DFT results

With HSE06 hybrid DFT, we obtain for Na2CuF4 in P21/c a largest local magnetic moment (spin contribution) of 0.810 μ_B.

Calculations on Au₃LiRb₂ in P3̄m1 with PET-MAD-S 1.6 (machine-learned potential) (remark: doubtful: the cell and its end members may not have kept one structure) yield a ΔE_mix vs. Pm3̄m RbAu and Pm3̄m LiAu of 43.92 meV atom⁻¹.

With DFT (PBE), we obtain for ordered Ba₀.₅Sr₀.₅Cl₂ in P4/mmm (remark: doubtful: it includes the strain energy of another functional's geometry) a heat of formation of -2.53 eV per atom.

Calculations on the point defect Scᵢ× in Al₂ScN₃ in P6₃mc (48-atom cell, from the pure elements) with r²SCAN+rVV10 (remark: doubtful: it includes the strain energy of another functional's geometry) yield a formation enthalpy of 5.91 eV.

With DFT-LDA, we obtain for a sheet of Janus SnSSe in P3m1 (2 layers) an orientationally averaged effective hole mass (harmonic average) of 0.381 m_0.

With revPBE, we obtain for CoCu3 in Pm-3m a calculated band gap of 0.00 eV.

Calculations on Cd₂BaSb₂(112̄0) surface in P3̄m1 (7.3 Å film) with PBE+D4 yield an electron affinity χ of 3.29 eV.

Calculations on an atomically thin sheet of ordered Hf₀.₅Ti₀.₅Se₂ in C2/m (3 layers) with r2SCAN meta-GGA yield an electron affinity χ of 5.46 eV.

Calculations on the (010) surface of MoP2 in Cmc21 (22.3 Å film) with DFT (PBE) yield a DOS within ~0.2 eV of EF of 0.208 states/eV per atom.

Calculations on NaCl-type BiSc with PET-OMAD-S (machine-learned potential) yield a cell volume per atom of 26.1 A^3/atom.

With optB88-vdW, we obtain for ordered In₀.₅Ga₀.₅As(112̄0) surface in P3m1 (4.2 Å film) a calculated Eg (direct) of 1.783 eV. Experiment gives bulk In0.5Ga0.5As (alloy, F-43m) a band gap of 0.75 eV.

Calculations on an atomically thin sheet of PbSe in Cmcm (3 layers) with PBE0@PBE yield a calculated band gap of 2.06 eV. In experiments on bulk PbSe (phase not stated), the band gap is 0.26 eV (direct, at L point).

Calculations on the point defect V_Al× in WZ AlAs (36-atom cell, As-rich) with PET-OMat-S (machine-learned potential) yield a formation enthalpy of 3.11 eV.

With BLYP, we obtain for the point defect Nb_V in WVN₂ in Imm2 (1 in 8) a DOS within ~0.4 eV of EF of 0.501 states/eV per atom.

With rVV10, we obtain for an atomically thin sheet of PtZrSb₂Br₂ in Pm (2 layers) (remark: doubtful: the cells may differ in a second way, such as a distortion that only some of them made, so their differences needn't come from the stated change) a mean NN distance of 2.722 Å, a thickness between the outermost atoms of 12.68 Å and a mean interlayer d-spacing of 7.733 Å.

With DFT (PBE), we obtain for BiNaSeTe(112̄0) surface in R3m (8.7 Å film) an electron affinity χ of 3.50 eV.

Calculations on LiZrSiAs(100) surface in P4/nmm (3.6 Å film) with MACE-MPA-0 (machine-learned potential) yield a surface formation energy of 1.24 J m-2.

Calculations on MnCrTe₂ in P3̄m1 with DFT (PBEsol) yield a heat of formation of 0.01 eV per atom.

Calculations on the point defect C_N (site 1 of 3) in AlGa₅N₆ in P31m (5.56% C) with DFT (PBE) (remark: doubtful: the moment doesn't fit the electron count, so bands are partly filled on this k-mesh) yield a net magnetic moment of the simulation cell (spin only) of 0.835 μ_B and a largest local magnetic moment (spin contribution) of 0.168 μ_B.

With r2SCAN meta-GGA, we obtain for WO₃ in P4/nmm a stiffness matrix element C44 of 60.67 GPa, a Hill-averaged Poisson ratio of 0.252, a speed of sound (longitudinal, polycrystalline) of 6.536 km/s, an isotropic aggregate VS of 3.762 km/s and a θD from the mean sound velocity of 516.8 K. Measurements on WO3 (phase not stated) find a Debye temperature of 380 K (1 to 55 K, calorimetric, heat capacity).

With DFT (PBEsol), we obtain for Nb₂CN(101̄0) surface in P3̄m1 (10.4 Å film) a DOS within ~0.2 eV of EF of 0.389 states/eV per atom.

Calculations on Ru substituting for Mn (site 1 of 2) in MgMn4O6 in P-1 (1 in 12) with DFT (PBEsol) yield a ΔE_sub of 2.58 eV.

Calculations on the (110) surface of Ga2PAs in Pmc21 (6.9 Å film) with RPBE yield an electron affinity χ of 3.53 eV.

With revTPSS, we obtain for an atomically thin sheet of MgI₂O₆ in P3 (1 layer) (remark: doubtful: it includes the strain energy of another functional's geometry) a heat of formation of -0.80 eV per atom.